Calculated properties

Formula & Symmetry & observed & Theory & Result \\
\hline
Sr3CdIn6O12Te & R3m & - & r2SCAN & crystal density 4.484 g/cm3; average nearest-neighbor distance 2.126 angstrom; a 14.39 angstrom; cell length c 8.572 angstrom; average bond length from Sr to its 3 closest atoms 2.386 angstrom; average bond length from Cd to its 3 closest atoms 2.242 angstrom \\
tetragonal SnO₂ & I-4, no. 82 & SnO2 (phase not stated): density 6950 kg/m³ (tetragonal) & HSE06 & crystal density 3.399 g/cm3; average nearest-neighbor distance 1.930 angstrom; a 10.08 angstrom; cell length c 5.793 angstrom; average distance from the Sn site to its 4 nearest neighbors 1.931 angstrom \\